Calculated properties

| compound | space group | system | theory | remark | result |
|---|---|---|---|---|---|
| HfS6Se2Sn3 | No. 12 | - | HSE06 | - | computed largest energy gap near the Fermi level 1.208 eV; computed HOMO-LUMO energy gap ΔE_HL 1.208 eV |
| TaW3S3Se5 | Pm | neutral W vacancy (next to 1 S and 5 Se), 24-atom cell, from the pure elements | r²SCAN-L | doubtful: it includes the strain energy of another functional's geometry | E_f 4.38 eV |